DFT results

At the rev-vdW-DF2 level, Ti2ZrSiGe5 (space group C2) shows a mean density of states in a window of roughly ±0.2 eV centred on E_F of 0.461 states/eV per atom. According to DFT (LDA), rock-salt ZrS (space group Fm-3m) (remark: doubtful) has a mean density of states in a window of roughly ±0.2 eV centred on E_F of 0.664 states/eV per atom. According to PBEsol+D3(BJ), ZnGeSb2 (space group R3m, rhombohedral) has a mean density of states in a window of roughly ±0.2 eV centred on E_F of 0.203 states/eV per atom and an average Fermi velocity of 5.418 10⁵ m/s. At the PBEsol+SOC level, InNi2Ce (space group Fm-3m, cubic) (on the lattice of CeAu2In) shows a mean density of states in a window of roughly ±0.2 eV centred on E_F of 2.018 states/eV per atom, a maximum site-projected spin moment of 0.194 μB and a highest atom-resolved orbital moment m_L in absolute value of 0.189 μB. According to optB88-vdW, Al3PtTi2 (space group Cmmm, orthorhombic) (+3% shear strain between [100] and [010]) has a mean density of states in a window of roughly ±0.2 eV centred on E_F of 0.675 states/eV per atom. At the MS1 level, Ta5Pd2 (space group I4/mmm) (+3.6% uniaxial strain along [100], other dimensions held) shows a mean density of states in a window of roughly ±0.2 eV centred on E_F of 0.888 states/eV per atom. At the r²SCAN+SOC level, Ag4Au3Sr2 (space group Fmmm, orthorhombic) (+0.75% uniaxial strain along [001]) shows a mean density of states in a window of roughly ±0.2 eV centred on E_F of 0.342 states/eV per atom. According to DFT-HSE06, Fe2Te (space group Cmcm, orthorhombic) (on the lattice of Ni2Te) has a mean density of states in a window of roughly ±0.2 eV centred on E_F of 0.316 states/eV per atom, a spin polarisation in the vicinity of the Fermi level of 9.42 % and a maximum site-projected spin moment of 3.069 μB.